Calculated properties

SiO2(101) surface (α-cristobalite) bearing 4.9 OH/nm² as single silanols, reaction O-SiH(NMe2)2* + H → O-SiH(NMe2)* + HNMe2 (ligand's removal by a hydrogen atom; following O-H* + SiH(NMe2)3 → O-SiH(NMe2)2* + HNMe2; the grafted Si is bonded to one O of the surface), 1.63 nm² simulation cell
functional: r2SCAN+rVV10
remark: the saddle covers only part of the step
QTAIM (Bader) charge of the reacting Si atom at the transition state: 3.13 e
QTAIM (Bader) charge of the reacting N atom at the transition state: -1.40 e
QTAIM (Bader) charge of the reacting H atom at the transition state: -0.06 e

β-Si3N4(0001) (Cl: 6.0 nm⁻², NH: 6.0 nm⁻²), etch step (*N)2(*NH)SiCl + HF(g) → (*N)2(*NH)SiF + HCl(g) (HF replacing Cl), lateral cell size: 1.50 nm²
functional: r2SCAN+rVV10
remark: charges from the smooth valence density
net atomic charge of the reacting Si in the TS from Bader analysis: 2.96 e
net atomic charge of the reacting Cl in the TS from Bader analysis: -0.65 e
net atomic charge of the reacting F in the TS from Bader analysis: -0.81 e
net atomic charge of the reacting H in the TS from Bader analysis: 0.70 e